Crystal  Space group  System  Theory  Result
BiSbOS2  No. 129  -  DFT (LDA)  ΔEf -0.80 eV/atom
InAl4GaSe5S  No. 8  -  rev-vdW-DF2  harmonic mean of the directional hole effective masses 0.356 m₀; mixing enthalpy with respect to Cm InGa5Se5S and Cm InAl5Se5S -9.646 meV/atom
TaNiAl2  -  thin (110)-oriented layer, thickness: approx. 8 Å, indexing: ordered cell  hybrid DFT (HSE06)  theoretical band gap 0.00 eV
Mg2HgZnTe4  No. 6  I incorporated on the Te sublattice (next to 1 Hg, 1 Mg and 2 Zn), 1 out of 16  PET-OMat-S (machine-learned potential)  substitutional energy 0.09 eV